Simulation summary

PbSn3Te2Se2 [Cmmm] by Hartree-Fock (remark: doubtful: it includes the strain energy of another functional's geometry) -> mixing energy relative to PbSn3Te4 and PbSn3Se4 in the Cmmm structure 43.52 meV per atom